Relaxed structures from a DFT study of Cd on Ga's site at the threading edge (a-type) dislocation in GaN (P63mc)

They can include metastable forms and reference structures, such as a clean host or a free molecule. Learned potentials proposed many of the starting structures, and made any amorphous part.

The defect in the dipole's cell (CdGa339N340, charge +1), relaxed in r2SCAN:
680
Lattice="27.1054 0 -0.0001 1.511 27.6512 -0.0001 0 0 10.3674" pbc="T T T"
Ga 4.133 4.717 0.01
Ga 7.855 4.735 0.01
Ga 17.972 9.798 0
Ga 21.074 9.764 0
Ga 24.167 9.843 0.001
Ga 14.907 9.936 -0.001
Ga 27.199 10.04 0.002
Ga 11.893 10.129 0.001
Ga 3.006 10.389 0.002
Ga 8.978 10.433 0.002
Ga 5.991 10.626 0.001
Ga 19.518 12.533 0.003
Ga 22.58 12.555 0.003
Ga 16.49 12.678 0
Ga 25.594 12.752 0.001
Ga 13.497 12.89 -0.001
Ga 1.446 13.056 0
Ga 10.528 13.127 0
Ga 4.449 13.284 0.002
Ga 7.519 13.305 0.003
Ga 21.038 15.248 0.004
Ga 18.035 15.395 0.005
Ga 24.035 15.443 0.005
Ga 15.067 15.651 0
Ga 26.991 15.758 0
Ga 12.075 15.862 0
Ga 2.898 15.979 0.001
Ga 9.048 16.022 0.002
Ga 5.971 16.065 0.001
Ga 19.607 18.051 0.028
Ga 22.451 18.079 0.025
Ga 16.69 18.399 0.001
Ga 25.367 18.463 0.001
Ga 13.678 18.604 0.001
Ga 1.291 18.686 0.001
Ga 4.386 18.802 0
Ga 7.507 18.822 0
Ga 10.615 18.751 0.001
Ga 18.6 21.13 0.014
Ga 23.458 21.16 0.012
Ga 15.467 21.306 0.004
Ga 26.605 21.356 0.003
Ga 17.45 23.911 -0.001
Ga 24.622 23.934 -0.001
N 5.208 7.799 1.936
N 6.785 7.81 1.937
N 17.976 9.81 1.945
N 21.078 9.774 1.944
N 24.173 9.854 1.944
N 14.902 9.95 1.946
N 11.873 10.143 1.946
N 27.216 10.051 1.944
N 3.038 10.378 1.927
N 8.941 10.421 1.927
N 5.988 10.655 1.913
N 19.525 12.553 1.937
N 22.574 12.575 1.936
N 16.501 12.697 1.941
N 25.584 12.77 1.94
N 13.506 12.911 1.944
N 1.437 13.066 1.938
N 10.532 13.136 1.938
N 4.438 13.297 1.932
N 7.527 13.318 1.933
N 21.037 15.284 1.922
N 18.043 15.42 1.937
N 24.025 15.465 1.936
N 15.079 15.678 1.943
N 26.976 15.779 1.941
N 12.085 15.878 1.942
N 2.887 15.991 1.939
N 9.058 16.034 1.94
N 5.971 16.072 1.94
N 19.571 18.096 1.927
N 22.487 18.117 1.925
N 16.683 18.431 1.941
N 25.372 18.492 1.939
N 13.676 18.62 1.943
N 1.293 18.696 1.942
N 4.387 18.805 1.944
N 7.51 18.824 1.944
N 10.618 18.759 1.944
N 19.521 1.529 1.959
N 16.185 1.59 1.964
N 22.864 1.577 1.964
N 26.258 1.733 1.962
N 12.81 1.752 1.963
N 2.566 1.918 1.965
N 9.417 1.933 1.966
N 5.995 2.096 1.975
N 17.88 4.276 1.957
N 21.165 4.262 1.957
N 24.477 4.337 1.96
N 14.581 4.373 1.96
N 0.736 4.499 1.965
N 11.236 4.54 1.965
N 4.172 4.712 1.978
N 7.814 4.731 1.979
N 19.524 7.005 1.952
N 22.736 7.028 1.952
N 16.319 7.071 1.953
N 25.962 7.144 1.954
N 13.113 7.213 1.955
N 2.103 7.362 1.952
N 9.882 7.415 1.952
N 18.552 21.149 1.952
N 23.501 21.173 1.951
N 15.461 21.302 1.955
N 26.609 21.347 1.954
N 2.696 21.491 1.95
N 9.108 21.543 1.951
N 12.297 21.453 1.951
N 5.904 21.558 1.951
N 17.49 23.885 1.973
N 24.581 23.903 1.972
N 14.114 24.072 1.96
N 27.978 24.092 1.959
N 4.21 24.233 1.957
N 10.797 24.22 1.958
N 7.507 24.277 1.958
N 19.346 26.457 1.971
N 22.718 26.458 1.971
N 15.927 26.643 1.962
N 26.154 26.644 1.961
N 2.454 26.824 1.961
N 12.544 26.824 1.961
N 5.835 26.977 1.964
N 9.176 26.977 1.964
N 21.03 23.61 2.215
Ga 19.909 19.944 2.458
Ga 22.147 19.964 2.457
Ga 17.849 0.665 2.586
Ga 21.193 0.665 2.586
Ga 14.469 0.828 2.59
Ga 24.588 0.826 2.591
Ga 0.89 1.005 2.592
Ga 11.083 1.007 2.592
Ga 4.309 1.174 2.592
Ga 7.68 1.175 2.592
Ga 16.217 3.434 2.59
Ga 19.52 3.372 2.589
Ga 22.83 3.419 2.59
Ga 12.883 3.587 2.592
Ga 26.184 3.564 2.593
Ga 2.479 3.746 2.601
Ga 9.503 3.764 2.6
Ga 5.995 3.962 2.607
Ga 17.908 6.115 2.59
Ga 21.134 6.1 2.59
Ga 14.685 6.213 2.591
Ga 24.373 6.173 2.591
Ga 0.525 6.328 2.594
Ga 11.453 6.374 2.594
Ga 3.796 6.513 2.607
Ga 8.197 6.535 2.608
Ga 19.519 8.841 2.592
Ga 16.401 8.91 2.593
Ga 22.65 8.862 2.593
Ga 25.757 8.977 2.596
Ga 13.323 9.054 2.596
Ga 1.698 9.187 2.603
Ga 10.294 9.248 2.602
Ga 4.606 9.574 2.61
Ga 7.384 9.592 2.61
Ga 17.977 11.64 2.593
Ga 21.057 11.599 2.592
Ga 24.132 11.683 2.593
Ga 14.943 11.792 2.593
Ga 27.153 11.894 2.594
Ga 11.946 11.997 2.593
Ga 3.006 12.206 2.597
Ga 8.976 12.251 2.596
Ga 5.989 12.422 2.601
Ga 19.509 14.367 2.59
Ga 22.576 14.389 2.59
Ga 16.493 14.529 2.592
Ga 25.587 14.601 2.591
Ga 13.52 14.761 2.591
Ga 1.441 14.9 2.592
Ga 10.528 14.972 2.592
Ga 4.448 15.107 2.595
Ga 7.508 15.128 2.595
Ga 21.036 17.079 2.577
Ga 18.044 17.241 2.589
Ga 24.025 17.286 2.588
Ga 15.118 17.527 2.59
Ga 26.947 17.618 2.59
Ga 12.108 17.718 2.59
Ga 2.868 17.817 2.592
Ga 5.955 17.896 2.592
Ga 9.05 17.86 2.592
Ga 16.951 20.261 2.596
Ga 25.112 20.315 2.595
Ga 1.14 20.524 2.589
Ga 13.834 20.455 2.588
Ga 4.318 20.634 2.589
Ga 10.68 20.592 2.588
Ga 7.504 20.655 2.589
Ga 19.161 22.922 2.616
Ga 22.903 22.942 2.615
Ga 15.745 23.13 2.581
Ga 26.334 23.17 2.581
Ga 2.575 23.321 2.586
Ga 12.42 23.287 2.586
Ga 5.869 23.391 2.587
Ga 9.14 23.378 2.587
Ga 21.031 25.527 2.609
Ga 17.595 25.721 2.583
Ga 24.476 25.735 2.583
Ga 14.198 25.904 2.588
Ga 27.893 25.921 2.588
Ga 4.172 26.07 2.588
Ga 7.506 26.118 2.589
Ga 10.833 26.059 2.588
N 17.91 6.125 4.543
N 21.129 6.111 4.543
N 14.705 6.217 4.543
N 24.353 6.182 4.543
N 0.455 6.326 4.543
N 11.527 6.367 4.543
N 3.571 6.496 4.529
N 8.428 6.516 4.529
N 19.516 8.838 4.537
N 16.4 8.902 4.537
N 22.646 8.859 4.536
N 13.337 9.04 4.537
N 25.746 8.967 4.536
N 1.668 9.167 4.536
N 10.328 9.223 4.537
N 4.542 9.54 4.512
N 7.451 9.558 4.513
N 17.966 11.625 4.532
N 21.057 11.588 4.531
N 24.143 11.668 4.531
N 14.935 11.777 4.535
N 27.162 11.879 4.534
N 11.938 11.975 4.537
N 3.007 12.193 4.527
N 8.977 12.235 4.527
N 5.989 12.376 4.518
N 19.5 14.341 4.522
N 22.589 14.363 4.522
N 16.49 14.52 4.531
N 25.594 14.593 4.53
N 13.513 14.742 4.536
N 1.448 14.887 4.531
N 10.52 14.956 4.533
N 4.454 15.085 4.529
N 7.5 15.106 4.529
N 21.039 17.002 4.496
N 18.079 17.24 4.522
N 23.995 17.286 4.521
N 15.141 17.512 4.537
N 26.927 17.608 4.535
N 12.114 17.705 4.537
N 2.861 17.806 4.535
N 9.047 17.848 4.536
N 5.95 17.886 4.535
N 20.245 19.857 4.531
N 21.814 19.87 4.53
N 13.887 20.447 4.547
N 28.195 20.52 4.545
N 4.302 20.635 4.543
N 10.694 20.589 4.544
N 7.502 20.655 4.543
N 15.756 23.132 4.549
N 26.324 23.176 4.548
N 2.57 23.334 4.549
N 12.425 23.296 4.549
N 5.867 23.404 4.548
N 9.14 23.389 4.548
N 17.841 0.703 4.554
N 21.201 0.704 4.554
N 14.464 0.856 4.554
N 24.592 0.859 4.554
N 0.894 1.038 4.556
N 11.079 1.036 4.556
N 4.316 1.212 4.561
N 7.673 1.211 4.562
N 19.519 3.395 4.55
N 22.832 3.446 4.551
N 16.213 3.457 4.551
N 12.884 3.607 4.553
N 26.182 3.589 4.552
N 2.476 3.772 4.563
N 9.507 3.786 4.563
N 5.996 4.032 4.579
N 17.113 20.244 4.554
N 24.955 20.301 4.552
N 19.17 22.935 4.595
N 22.897 22.958 4.594
N 21.032 25.6 4.597
N 17.592 25.745 4.553
N 24.48 25.763 4.552
N 14.196 25.926 4.553
N 27.895 25.949 4.552
N 4.176 26.098 4.553
N 7.506 26.14 4.553
N 10.827 26.083 4.554
Ga 4.882 7.72 5.101
Ga 7.114 7.737 5.102
Ga 19.648 18.098 5.141
Ga 22.414 18.119 5.143
Ga 19.52 1.547 5.181
Ga 16.188 1.612 5.18
Ga 22.861 1.602 5.18
Ga 12.818 1.769 5.182
Ga 26.249 1.755 5.182
Ga 2.557 1.935 5.183
Ga 9.425 1.946 5.183
Ga 5.996 2.118 5.182
Ga 17.882 4.287 5.179
Ga 21.161 4.274 5.18
Ga 14.592 4.383 5.179
Ga 24.465 4.351 5.179
Ga 0.71 4.506 5.179
Ga 11.264 4.542 5.178
Ga 4.124 4.727 5.188
Ga 7.865 4.745 5.188
Ga 19.522 7.006 5.18
Ga 22.719 7.029 5.18
Ga 16.334 7.07 5.18
Ga 25.91 7.143 5.18
Ga 13.167 7.208 5.179
Ga 1.945 7.351 5.186
Ga 10.043 7.401 5.186
Ga 17.973 9.799 5.183
Ga 21.073 9.765 5.183
Ga 24.165 9.844 5.184
Ga 14.911 9.94 5.183
Ga 27.193 10.044 5.186
Ga 11.898 10.131 5.185
Ga 3.008 10.381 5.184
Ga 8.974 10.423 5.184
Ga 5.99 10.588 5.174
Ga 19.518 12.533 5.184
Ga 22.58 12.556 5.184
Ga 16.495 12.686 5.182
Ga 25.588 12.761 5.183
Ga 13.501 12.895 5.183
Ga 1.442 13.06 5.183
Ga 10.529 13.128 5.184
Ga 4.45 13.275 5.185
Ga 7.517 13.296 5.185
Ga 21.038 15.244 5.181
Ga 18.051 15.413 5.177
Ga 24.019 15.46 5.177
Ga 15.076 15.661 5.182
Ga 26.982 15.768 5.183
Ga 12.079 15.864 5.184
Ga 2.896 15.979 5.185
Ga 9.048 16.02 5.185
Ga 5.97 16.063 5.185
Ga 16.723 18.415 5.184
Ga 25.335 18.479 5.185
Ga 13.694 18.606 5.184
Ga 1.276 18.688 5.185
Ga 4.38 18.801 5.184
Ga 7.507 18.821 5.184
Ga 10.621 18.751 5.184
Ga 18.845 21.108 5.159
Ga 23.215 21.134 5.158
Ga 15.555 21.297 5.167
Ga 26.52 21.346 5.167
Ga 2.667 21.497 5.179
Ga 9.114 21.547 5.181
Ga 12.327 21.454 5.179
Ga 5.896 21.564 5.181
Ga 21.032 23.71 5.188
Ga 17.502 23.902 5.18
Ga 24.57 23.924 5.18
Ga 14.128 24.085 5.178
Ga 27.964 24.111 5.178
Ga 10.801 24.233 5.18
Ga 4.205 24.25 5.18
Ga 7.506 24.29 5.181
Ga 19.338 26.497 5.186
Ga 22.727 26.5 5.186
Ga 15.936 26.664 5.182
Ga 26.145 26.67 5.182
Ga 2.448 26.848 5.181
Ga 12.549 26.843 5.181
Ga 5.837 26.997 5.181
Ga 9.174 26.995 5.181
N 19.521 1.524 7.147
N 16.184 1.591 7.145
N 22.865 1.578 7.145
N 26.259 1.732 7.145
N 12.81 1.751 7.146
N 17.88 4.275 7.141
N 21.165 4.261 7.141
N 24.478 4.337 7.143
N 14.581 4.373 7.143
N 0.737 4.498 7.147
N 11.237 4.538 7.148
N 19.523 7.004 7.135
N 22.736 7.026 7.136
N 16.319 7.07 7.137
N 25.962 7.143 7.138
N 13.113 7.213 7.139
N 2.104 7.361 7.145
N 9.881 7.413 7.145
N 17.975 9.808 7.128
N 21.078 9.771 7.127
N 24.174 9.852 7.128
N 14.903 9.951 7.13
N 11.873 10.144 7.13
N 27.215 10.052 7.128
N 3.037 10.379 7.114
N 8.941 10.422 7.114
N 5.988 10.659 7.091
N 19.525 12.546 7.119
N 22.575 12.569 7.119
N 16.503 12.698 7.124
N 25.581 12.771 7.122
N 13.508 12.912 7.128
N 1.435 13.068 7.122
N 10.533 13.137 7.123
N 4.437 13.299 7.115
N 7.527 13.32 7.116
N 21.037 15.265 7.105
N 18.052 15.417 7.111
N 24.015 15.464 7.11
N 15.085 15.68 7.126
N 26.97 15.781 7.124
N 12.088 15.88 7.126
N 2.884 15.993 7.122
N 9.059 16.034 7.123
N 5.97 16.073 7.123
N 19.608 18.075 7.073
N 22.446 18.101 7.075
N 16.703 18.429 7.127
N 25.351 18.49 7.126
N 13.685 18.621 7.127
N 1.283 18.697 7.125
N 4.384 18.805 7.127
N 7.51 18.824 7.128
N 10.622 18.76 7.127
N 18.662 21.112 7.091
N 23.399 21.138 7.09
N 15.473 21.312 7.118
N 26.599 21.356 7.117
N 2.692 21.491 7.13
N 9.109 21.543 7.133
N 12.302 21.454 7.13
N 5.903 21.557 7.133
N 17.473 23.881 7.136
N 24.599 23.899 7.134
N 14.111 24.072 7.138
N 27.981 24.092 7.138
N 4.21 24.233 7.139
N 10.797 24.22 7.14
N 7.507 24.277 7.14
N 19.326 26.463 7.146
N 22.738 26.464 7.146
N 15.925 26.64 7.146
N 26.157 26.642 7.145
N 2.455 26.824 7.144
N 12.543 26.824 7.144
N 5.836 26.977 7.147
N 9.176 26.977 7.148
N 2.567 1.919 7.15
N 9.416 1.934 7.151
N 5.995 2.095 7.158
N 4.172 4.715 7.16
N 7.814 4.734 7.16
N 5.214 7.801 7.152
N 6.778 7.812 7.152
N 21.032 23.628 7.188
Ga 17.844 0.668 7.78
Ga 21.199 0.667 7.78
Ga 14.468 0.828 7.774
Ga 24.589 0.826 7.774
Ga 0.892 1.006 7.775
Ga 11.082 1.009 7.775
Ga 4.309 1.175 7.774
Ga 7.68 1.176 7.774
Ga 16.215 3.434 7.774
Ga 19.52 3.371 7.774
Ga 22.832 3.42 7.774
Ga 12.881 3.587 7.775
Ga 26.185 3.564 7.775
Ga 2.483 3.752 7.78
Ga 9.499 3.769 7.779
Ga 5.996 3.965 7.781
Ga 17.908 6.115 7.774
Ga 21.134 6.099 7.774
Ga 14.684 6.213 7.774
Ga 24.374 6.172 7.774
Ga 0.529 6.328 7.771
Ga 11.449 6.374 7.771
Ga 3.824 6.529 7.772
Ga 8.169 6.551 7.773
Ga 19.519 8.839 7.776
Ga 16.4 8.908 7.777
Ga 22.65 8.86 7.777
Ga 25.758 8.976 7.779
Ga 13.323 9.054 7.778
Ga 1.7 9.186 7.781
Ga 10.293 9.246 7.78
Ga 4.611 9.56 7.763
Ga 7.379 9.578 7.763
Ga 17.976 11.636 7.777
Ga 21.057 11.594 7.777
Ga 24.133 11.68 7.778
Ga 14.943 11.793 7.776
Ga 27.152 11.894 7.776
Ga 11.946 11.997 7.776
Ga 3.007 12.206 7.775
Ga 8.974 12.25 7.775
Ga 5.988 12.422 7.775
Ga 19.507 14.352 7.778
Ga 22.578 14.375 7.778
Ga 16.494 14.527 7.775
Ga 25.585 14.6 7.774
Ga 13.522 14.762 7.774
Ga 1.438 14.901 7.775
Ga 10.529 14.973 7.775
Ga 4.446 15.108 7.777
Ga 7.508 15.129 7.777
Ga 21.035 17.03 7.782
Ga 18.041 17.213 7.777
Ga 24.026 17.26 7.777
Ga 15.121 17.525 7.777
Ga 26.943 17.617 7.777
Ga 12.111 17.719 7.774
Ga 2.864 17.818 7.776
Ga 5.954 17.897 7.775
Ga 9.051 17.861 7.775
Ga 16.915 20.265 7.772
Ga 25.148 20.322 7.771
Ga 1.141 20.525 7.768
Ga 13.833 20.457 7.767
Ga 4.317 20.635 7.77
Ga 10.682 20.592 7.77
Ga 7.504 20.655 7.771
Ga 19.103 22.919 7.781
Ga 22.963 22.941 7.781
Ga 15.73 23.138 7.774
Ga 26.349 23.177 7.773
Ga 2.579 23.322 7.769
Ga 12.416 23.288 7.769
Ga 5.87 23.391 7.77
Ga 9.139 23.378 7.77
Ga 21.032 25.567 7.781
Ga 17.588 25.719 7.775
Ga 24.484 25.734 7.776
Ga 14.194 25.905 7.772
Ga 27.897 25.923 7.772
Ga 4.174 26.071 7.772
Ga 7.506 26.118 7.772
Ga 10.831 26.059 7.772
Ga 19.628 19.752 7.874
Ga 22.433 19.778 7.874
N 17.825 0.727 9.743
N 21.217 0.729 9.743
N 14.458 0.864 9.737
N 24.599 0.868 9.736
N 0.899 1.046 9.739
N 11.074 1.043 9.739
N 4.317 1.216 9.745
N 7.672 1.215 9.745
N 19.519 3.401 9.734
N 16.208 3.466 9.734
N 22.838 3.455 9.734
N 12.879 3.611 9.736
N 26.187 3.594 9.736
N 2.483 3.782 9.745
N 9.5 3.796 9.745
N 17.909 6.127 9.727
N 21.131 6.113 9.727
N 14.699 6.22 9.727
N 24.359 6.186 9.727
N 0.468 6.325 9.723
N 11.513 6.365 9.724
N 3.631 6.505 9.717
N 8.366 6.526 9.718
N 19.516 8.838 9.721
N 16.398 8.902 9.721
N 22.648 8.859 9.72
N 13.33 9.038 9.72
N 25.752 8.967 9.719
N 1.681 9.165 9.719
N 10.315 9.222 9.72
N 4.564 9.557 9.689
N 7.431 9.577 9.689
N 17.966 11.624 9.716
N 21.058 11.588 9.715
N 24.144 11.667 9.715
N 14.93 11.772 9.718
N 27.169 11.872 9.717
N 11.933 11.971 9.72
N 3.014 12.19 9.708
N 8.971 12.235 9.709
N 5.99 12.393 9.696
N 19.499 14.342 9.708
N 22.59 14.364 9.708
N 16.479 14.506 9.712
N 25.605 14.578 9.711
N 13.505 14.734 9.718
N 1.456 14.879 9.714
N 10.516 14.954 9.716
N 4.456 15.087 9.711
N 7.5 15.109 9.711
N 21.038 17.023 9.69
N 18.046 17.206 9.701
N 24.025 17.253 9.7
N 15.114 17.496 9.718
N 26.953 17.591 9.716
N 12.102 17.7 9.72
N 2.872 17.803 9.717
N 9.044 17.847 9.719
N 5.953 17.886 9.718
N 19.787 19.808 9.698
N 22.27 19.836 9.696
N 16.944 20.228 9.719
N 25.122 20.286 9.718
N 13.833 20.445 9.724
N 1.142 20.518 9.722
N 4.318 20.634 9.724
N 10.677 20.588 9.725
N 7.502 20.655 9.725
N 18.932 22.867 9.693
N 23.135 22.897 9.692
N 15.697 23.14 9.739
N 26.382 23.185 9.738
N 2.589 23.338 9.732
N 12.405 23.3 9.733
N 5.871 23.406 9.731
N 9.135 23.391 9.731
N 21.033 25.746 9.698
N 17.581 25.757 9.741
N 24.492 25.777 9.741
N 14.186 25.936 9.736
N 27.904 25.959 9.736
N 4.18 26.103 9.737
N 7.505 26.143 9.736
N 10.823 26.088 9.737
N 5.996 4.037 9.76
Cd 21.029 23.554 10.333
Ga 19.52 1.549 10.359
Ga 16.182 1.621 10.365
Ga 22.867 1.612 10.365
Ga 12.815 1.773 10.365
Ga 26.253 1.76 10.365
Ga 2.56 1.941 10.366
Ga 9.422 1.952 10.366
Ga 5.996 2.118 10.366
Ga 17.881 4.288 10.362
Ga 21.162 4.276 10.363
Ga 14.589 4.386 10.363
Ga 24.468 4.355 10.363
Ga 0.713 4.505 10.365
Ga 11.26 4.541 10.364
Ga 19.522 7.007 10.364
Ga 22.721 7.03 10.364
Ga 16.331 7.07 10.363
Ga 25.916 7.144 10.363
Ga 13.161 7.208 10.362
Ga 1.946 7.349 10.366
Ga 10.043 7.4 10.366
Ga 4.798 7.806 10.357
Ga 7.197 7.825 10.358
Ga 2.695 21.501 10.365
Ga 9.107 21.549 10.366
Ga 12.297 21.458 10.366
Ga 5.903 21.566 10.365
Ga 14.1 24.096 10.366
Ga 27.992 24.123 10.366
Ga 10.791 24.238 10.365
Ga 4.214 24.255 10.365
Ga 7.506 24.294 10.365
Ga 19.358 26.505 10.358
Ga 22.708 26.508 10.358
Ga 15.931 26.673 10.365
Ga 26.15 26.68 10.365
Ga 2.453 26.856 10.365
Ga 12.543 26.851 10.365
Ga 5.838 27 10.365
Ga 9.173 26.998 10.365
